DFT results

- amorphous InGaZnO4 (cooled at 3 K/ps), O atom (bonded to 1 In, 1 Ga and 1 Zn; 2.75 Å from the defect) at interstitial H (charge -1; as a hydroxyl; nearest metals Zn at 2.2 Å, In at 2.6 Å, Ga at 2.6 Å, In at 2.7 Å and In at 2.8 Å): LAK on r2SCAN geometries (remark: such values missed their lab check; a learned potential made the glass; metals trap two of the electrons, and in HSE06 such forms are almost never as stable as charge +1; includes a lasting rearrangement of the glass) ¹⁷O quadrupole coupling constant (C_Q) 3.75 MHz